DFT results

* Σ = 5 (210) symmetric tilt boundary about [001] in fcc copper decorated with substitutional scandium, one Sc atom per 0.14 nm² of boundary, pulled along its normal at 0 K with the lateral lattice held, 30-site bicrystal 3.6 Å across at its narrowest with boundaries 12 Å apart, strain counted from the clean bicrystal's length: DFT (r2SCAN) (remark: not fully relaxed) maximum void radius under 30% tensile strain, atomic radii not subtracted 2.9 angstrom, maximum transverse slip between neighbouring atoms at 30% strain 2.0 angstrom